Compound & System & Method & Remark & Length of the shortest tantalum–tantalum bond [Å] & Longest Ta–Ta bond length [Å] & Ta–Cl bond length to the adsorbate [Å] \\
\hline
bare Ta(110) & surface Ta atom (bonded to 10 Ta, and to Cl of the adsorbate; level with the adsorbate-free surface's top heavy atom; one of 2 alike) beside the adsorbed product of the step AlCl3 → AlCl2* + Cl*, coverage 0.81 per nm² & r2SCAN+rVV10 & the product may have lower forms & 2.77 & 3.48 & 2.54 \\